We ran PET-MAD-S 1.6 (machine-learned potential) on BaAg<sub>2</sub>SiO<sub>3</sub>Se (Cmm2, no. 35) ((100) biaxial strain, ε = -1%) and found that its energy relative to the unstrained cell is 1.032 meV/atom and its mean in-plane stress, positive in tension is -0.941 GPa.